## HfVW₂O₁₀ (Cm)
PBEsol results
net magnetization: 0.04 Bohr magnetons per atom

## Ti₅Ga₃ (I4/mcm), (101) surface plane, 8.9 Å thin film
HSE06 results
net magnetization: 0.54 Bohr magnetons per atom

## Hf2Mn3Ga (P63/mmc), (10-10) surface, 4.2 Å film
HSE06 results
net magnetization: 1.73 Bohr magnetons per atom

## Mn₃Fe₄Co₂Ni (Pmmm), (110) surface plane, 8.0 Å thin film
HSE06 results
net magnetization: 2.73 Bohr magnetons per atom